DFT results

Within r²SCAN, an O vacancy near the interface of monoclinic HfO2(001) on amorphous SiO2 (6.0 Å into the amorphous SiO2 from interface 1, total charge 0, reaction: Si-Si + HCl → Si-Cl + H-Si) (remark: one path at one site in one model; not checked against measurements) is found to have an energy at the top of the minimum-energy path relative to the unreacted neutral site and isolated HCl of 1.41 eV and an EFS relative to neutral site + HCl(g) of -0.50 eV.